Simulation summary

Q: What does hybrid DFT (HSE06) give for a Ge vacancy near the interface of SiO2 on Si0.75Ge0.25(110) strained to Si (2.8 Å into the Si0.75Ge0.25 from interface 1, at a site bonded to 4 Si) (remark: one site in one model; a metastable level; a nearby site is lower; a lower state of another sort isn't counted; this method missed its lab check)?
A: The Franck–Condon (vertical) charge transition level, -1 → -2, above the Si₀.₇₅Ge₀.₂₅ valence band edge is 1.09 eV, the relaxation energy after the vertical transition from charge -1 to -2 is 0.27 eV, the Franck–Condon (vertical) charge transition level, -2 → -1, above the Si₀.₇₅Ge₀.₂₅ valence band edge is 0.46 eV, the relaxation energy after the vertical transition from charge -2 to -1 is 0.36 eV and the configuration coordinate displacement ΔQ for the -1/-2 transition is 5.8 amu^½ Å.

Q: What does hybrid DFT (HSE06) give for N on Si's site near the interface of pseudomorphic Si0.75Ge0.25 on Si(001) (at a depth of 7.9 Å in the Si₀.₇₅Ge₀.₂₅ from interface 1, with 1 Ge + 3 Si as nearest neighbors) (remark: one site in one model; this method missed its lab check)?
A: The Franck–Condon (vertical) charge transition level, 0 → -1, above the Si₀.₇₅Ge₀.₂₅ valence band edge is 0.82 eV, the relaxation energy after the vertical transition from charge 0 to -1 is 0.24 eV, the Franck–Condon (vertical) charge transition level, -1 → 0, above the Si₀.₇₅Ge₀.₂₅ valence band edge is 0.24 eV, the relaxation energy after the vertical transition from charge -1 to 0 is 0.34 eV and the configuration coordinate displacement ΔQ for the 0/-1 transition is 3.3 amu^½ Å.